[PET-OMat-S (machine-learned potential)] TiVSnS6 (space group R3, No. 146), free-standing 2D crystal, 1 ML (remark: doubtful: it includes the strain energy of another functional's geometry): heat of formation = -0.75 eV/atom
[SevenNet-l3i5 (machine-learned potential)] AgAuCu2In8 (space group I4/mmm, No. 139): heat of formation = -0.07 eV/atom
[LDA] Li4Si2SeS5 (space group Cm): heat of formation = -1.20 eV/atom
[r2SCAN] wolframite InTaO4 (space group P2/c, No. 13): heat of formation = -2.66 eV/atom
[PBEsol] Y4Ni2Ru2Ga (space group Cm): heat of formation = -0.44 eV/atom
[r2SCAN] InGaAl8As4Sb6 (space group Pm, No. 6): heat of formation = -0.34 eV/atom
[SCAN] Hf2Se3 (space group R-3) (remark: doubtful: it includes the strain energy of another functional's geometry): heat of formation = -1.36 eV/atom
[MS-PBEl] Cu2CoSiO5 (space group C2/m, No. 12) (remark: doubtful: it includes the strain energy of another functional's geometry): heat of formation = -1.24 eV/atom
[MACE-MPA-0 (machine-learned potential)] LaYNiCu (space group Amm2, No. 38): heat of formation = -0.29 eV/atom
[BLYP] Mn4CoNi3 (space group Fmm2, No. 42) (remark: not the ground state; doubtful: it includes the strain energy of another functional's geometry): heat of formation = 0.10 eV/atom
[vdW-DF-C09] ZrNiSi (space group I4/mmm, No. 139) (remark: doubtful: it includes the strain energy of another functional's geometry): heat of formation = -0.89 eV/atom
[r2SCAN+SOC] HfZrS2Te2 (space group C2/m, No. 12) (remark: doubtful: it includes the strain energy of another functional's geometry): heat of formation = -1.40 eV/atom
[PET-OMAD-S+D3(BJ) (machine-learned potential)] Cu2ZrSSeTe (space group C2/m): heat of formation = -0.70 eV/atom
[MACE-MPA-0 (machine-learned potential)] RbNaCuSb (space group P21/m): heat of formation = -0.28 eV/atom
[AM05] ZrTiFe2H2 (space group C2/m, No. 12) (remark: doubtful: it includes the strain energy of another functional's geometry): heat of formation = -0.31 eV/atom
[PET-MAD-S 1.6 (machine-learned potential)] HfRe2 (space group P6_3/mmc, No. 194): heat of formation = -0.45 eV/atom
[r2SCAN] ErSeO3Cl (space group Pnma, No. 62) (remark: doubtful: it includes the strain energy of another functional's geometry): heat of formation = -2.27 eV/atom
[HSE06] In2Te (space group C2/m, No. 12) (remark: doubtful: it includes the strain energy of another functional's geometry): heat of formation = -0.17 eV/atom [measured: In2Te (phase not stated): formation enthalpy = -19.1 kcal/mol (298 K)]
[RPA@r2SCAN] Li2MgCoF6 (space group R3, No. 146): heat of formation = -3.05 eV/atom
[PET-OMat-S+D3(BJ) (machine-learned potential)] Ga2TeS (space group P6_3mc, No. 186): heat of formation = -0.45 eV/atom
[r2SCAN+D3(BJ)] Zr2VS4Te2 (space group Cm), sheet, 1 layer: heat of formation = -1.25 eV/atom
[r2SCAN+rVV10] Ca3RhSn3 (space group C2/m) (remark: doubtful: it includes the strain energy of another functional's geometry): heat of formation = -0.75 eV/atom
[HSE06] Sc4Ni8Pt8Zn3Au (space group Fmm2) (remark: doubtful: it includes the strain energy of another functional's geometry): heat of formation = -0.65 eV/atom
[r2SCAN+SOC] Li3CdTi4Al4Ga4 (space group Fmm2, No. 42) (remark: doubtful: it includes the strain energy of another functional's geometry): heat of formation = -0.33 eV/atom